Task: estimate the MACE-MPA-0 (machine-learned potential) result for Rh2Cd3In (Fmmm).
Answer: transverse wave speed cT in a polycrystalline solid 2.158 km/s and Debye temperature from elastic constants 256.0 K

Q: What does PET-MAD-S 1.6+D3(BJ) (machine-learned potential) give for Cs2KRbSeS (I212121)?
A: The transverse wave speed cT in a polycrystalline solid is 1.251 km/s and the Debye temperature from elastic constants is 120.2 K.

Task: estimate the HISS result for LiZnH3 (R-3c).
Answer: transverse wave speed cT in a polycrystalline solid 2.693 km/s and Debye temperature from elastic constants 416.7 K

Task: estimate the MACE-MPA-0 (machine-learned potential) result for SrCa2Zn2P4 (C2/m).
Answer: transverse wave speed cT in a polycrystalline solid 3.136 km/s and Debye temperature from elastic constants 371.9 K

Q: What does PBEsol give for monoclinic Cs₂SnCd₂Te₄ (C2/m, No. 12)?
A: The transverse wave speed cT in a polycrystalline solid is 1.478 km/s and the Debye temperature from elastic constants is 147.0 K.

Q: What does PBEsol give for orthorhombic CaHN (Pnma, No. 62)?
A: The transverse wave speed cT in a polycrystalline solid is 3.893 km/s and the Debye temperature from elastic constants is 576.9 K.

Task: estimate the HSE06 result for triclinic ordered LiCaBr₀.₅Cl₂.₅ (P1, No. 1).
Answer: transverse wave speed cT in a polycrystalline solid 2.219 km/s and Debye temperature from elastic constants 253.0 K

Q: What does MACE-MPA-0 (machine-learned potential) give for orthorhombic Ta₂NbV₃Mn₆ (Cmmm, No. 65)?
A: The transverse wave speed cT in a polycrystalline solid is 2.973 km/s and the Debye temperature from elastic constants is 420.5 K.

Task: estimate the rVV10 result for monoclinic SrIn₂I₄ (C2/m, No. 12).
Answer: transverse wave speed cT in a polycrystalline solid 1.042 km/s and Debye temperature from elastic constants 99.87 K

Task: estimate the EAM (force field) result for tetragonal Zr₈Pt₂CuNi (I4/mmm, No. 139).
Answer: transverse wave speed cT in a polycrystalline solid 1.965 km/s and Debye temperature from elastic constants 244.5 K

Task: estimate the HISS result for monoclinic Ag₂ZnSiSTe₃ (Cm, No. 8).
Answer: transverse wave speed cT in a polycrystalline solid 1.867 km/s and Debye temperature from elastic constants 206.9 K

Q: What does PBEsol give for tetragonal ordered In₀.₅Ga₀.₃₇₅Al₀.₁₂₅P (P4̄m2, No. 115)?
A: The transverse wave speed cT in a polycrystalline solid is 3.034 km/s and the Debye temperature from elastic constants is 355.4 K.

Q: What does PET-MAD-S 1.6 (machine-learned potential) give for monoclinic ordered Sc₃SiTe₀.₅Se₁.₅ (C2, No. 5)?
A: The transverse wave speed cT in a polycrystalline solid is 3.341 km/s and the Debye temperature from elastic constants is 395.3 K.

Task: estimate the HISS result for orthorhombic In₂TaAsO₈ (Cmmm, No. 65).
Answer: transverse wave speed cT in a polycrystalline solid 3.703 km/s and Debye temperature from elastic constants 547.6 K

Task: estimate the PBEsol result for orthorhombic ordered Mg₀.₂Zn₀.₈S₀.₈Se₀.₂ (Imm2, No. 44).
Answer: transverse wave speed cT in a polycrystalline solid 2.682 km/s and Debye temperature from elastic constants 327.0 K

Task: estimate the BEEF-vdW result for orthorhombic ordered Sn₀.₁Ge₀.₃Si₀.₆ (Imm2, No. 44).
Answer: transverse wave speed cT in a polycrystalline solid 3.763 km/s and Debye temperature from elastic constants 436.8 K

Q: What does LDA give for cubic Sc₄CuAg₃ (Im3̄m, No. 229)?
A: The transverse wave speed cT in a polycrystalline solid is 2.320 km/s and the Debye temperature from elastic constants is 296.4 K.

Task: estimate the PBEsol result for monoclinic ordered Cd₀.₂₅Zn₀.₇₅S₀.₅Se₀.₅ (Pm, No. 6).
Answer: transverse wave speed cT in a polycrystalline solid 2.273 km/s and Debye temperature from elastic constants 270.5 K

Task: estimate the PBEsol result for In2Al3P5 (I-4m2).
Answer: transverse wave speed cT in a polycrystalline solid 3.371 km/s and Debye temperature from elastic constants 397.6 K

Q: What does SevenNet-0 (machine-learned potential) give for tetragonal ordered PdNi₂Zn₀.₅Cd₂.₅ (I4/mmm, No. 139)?
A: The transverse wave speed cT in a polycrystalline solid is 1.638 km/s and the Debye temperature from elastic constants is 221.8 K.

Task: estimate the PBEsol result for BaSm2O3 (P-3m1).
Answer: transverse wave speed cT in a polycrystalline solid 2.756 km/s and Debye temperature from elastic constants 357.1 K

Task: estimate the MACE-MPA-0 (machine-learned potential) result for tetragonal ordered MnAl₀.₂₅In₀.₇₅ (I4/mmm, No. 139).
Answer: transverse wave speed cT in a polycrystalline solid 2.376 km/s and Debye temperature from elastic constants 309.1 K

Task: estimate the PET-MAD-S 1.6 (machine-learned potential) result for In3Ga3Sb2As4 (Cm).
Answer: transverse wave speed cT in a polycrystalline solid 2.281 km/s and Debye temperature from elastic constants 250.4 K

Task: estimate the PET-OMat-S (machine-learned potential) result for triclinic ordered Ag₂SnSTe₀.₅Se₁.₅ (P1, No. 1).
Answer: transverse wave speed cT in a polycrystalline solid 1.518 km/s and Debye temperature from elastic constants 167.2 K

Task: estimate the r2SCAN result for tetragonal BaMn₂BiAs (I4mm, No. 107) (remark: not the ground state; doubtful: it relaxed to a cell whose proportions differ from the given one's by over 8%).
Answer: transverse wave speed cT in a polycrystalline solid 1.725 km/s and Debye temperature from elastic constants 190.6 K

Q: What does PET-MAD-S 1.6 (machine-learned potential) give for monoclinic Sr₂Ca₂Mg₂P₂BiSb (Cm, No. 8)?
A: The transverse wave speed cT in a polycrystalline solid is 2.511 km/s and the Debye temperature from elastic constants is 270.0 K.

Task: estimate the HISS result for CsSnH2Br (Cm).
Answer: transverse wave speed cT in a polycrystalline solid 1.027 km/s and Debye temperature from elastic constants 110.3 K

Q: What does PET-OMat-S (machine-learned potential) give for monoclinic Ba₃Sr₃P₃ICl₂ (Cm, No. 8)?
A: The transverse wave speed cT in a polycrystalline solid is 1.976 km/s and the Debye temperature from elastic constants is 199.5 K.

Task: estimate the PBEsol result for triclinic ordered BeZn₂Se₂S₀.₅Te₀.₅ (P1, No. 1).
Answer: transverse wave speed cT in a polycrystalline solid 2.571 km/s and Debye temperature from elastic constants 310.6 K

Task: estimate the PBEsol result for monoclinic InAl₃N₃As (Pm, No. 6).
Answer: transverse wave speed cT in a polycrystalline solid 3.588 km/s and Debye temperature from elastic constants 493.9 K

Task: estimate the PET-OMat-S (machine-learned potential) result for triclinic Cd₂MgZn₃Te₆ (P1, No. 1).
Answer: transverse wave speed cT in a polycrystalline solid 1.804 km/s and Debye temperature from elastic constants 188.1 K

Task: estimate the HISS result for Mg4STe2Se (Pm).
Answer: transverse wave speed cT in a polycrystalline solid 2.225 km/s and Debye temperature from elastic constants 242.9 K